Calculated properties

[scalar-relativistic r2SCAN] isolated neutral F–Ti atom pair, lowest electronic state identified: energy gap between the two lowest electronic configurations found at 0.2 Å = 0.88 eV, energy gap between the two lowest electronic configurations found at 0.6 Å = 0.78 eV, energy gap between the two lowest electronic configurations found at 0.7 Å = 0.67 eV, energy gap between the two lowest electronic configurations found at 0.8 Å = 0.75 eV, energy gap between the two lowest electronic configurations found at 0.9 Å = 0.72 eV, energy gap between the two lowest electronic configurations found at 1 Å = 0.24 eV
[ωB97X-D3(BJ)] gaseous Hf(OH)2⁺, doublet, cation of: dihydroxohafnium: distance from the hafnium centre to a ligand oxygen atom = 1.851 angstrom, angle between two Hf–O bonds = 115 degrees
[r²SCAN] cubic W in #229, Ru solute (remark: this method missed its lab check on differences between solutes): equilibrium vacancy-mechanism diffusion activation energy Q, measured from its lowest-energy site = 4.88 eV
[GGA-PBEsol] polar orthorhombic Hf₀.₅Zr₀.₅O₂ (space group 29) with a cation-site Ti fraction of 6.25%, (111) layer under equibiaxial strain of +1%, one Hf₁₅Zr₁₅Ti₂O₆₄ special quasi-random cell, domain-wall-free switching through Pbcm with oxygen displaced across the cation layers (remark: not checked against measurements): polarization switching barrier = 148.6 meV per formula unit, total energy change on polarization reversal with the dopant configuration frozen = 1.5 meV per formula unit, spontaneous polarization Ps (half the switched charge along c) = 70.2 μC/cm²